Computed values

compound	symmetry	system	functional	result
As4 Sn3	P-43m	-	r²SCAN	net magnetic moment 0.00 μB/atom
Cu3ScGa2O6	C2/m	-	r2SCAN+U	shear modulus 55 GPa; Young's modulus 148 GPa
As2 Be1 Ge2 Si3	P-4m2	-	r²SCAN	formation energy -0.12 eV/atom
lutetium borate	P-62c	(11-28) facet	r²SCAN	surface energy 1.09 J/m2